First-principles data

With SevenNet-0 (machine-learned potential), we obtain for TaRuCu4 (space group F-43m) (remark: without LO-TO splitting) a highest Γ-point phonon frequency of 349 cm-1. Calculations on Ti₄NiAg (space group P4/mmm) with HSE06 hybrid DFT (remark: without LO-TO splitting) yield a highest Γ-point phonon frequency of 328 cm-1. Calculations on a freestanding sheet of ZnCl₂ (zinc chloride) (both in-plane lattice constants changed by -0.75%) with r2SCAN meta-GGA (remark: without LO-TO splitting) yield a highest Γ-point phonon frequency of 284 cm-1. With HSE06 hybrid DFT, we obtain for AgCuCoSn (space group Pmmm) (remark: without LO-TO splitting) a highest Γ-point phonon frequency of 208 cm-1.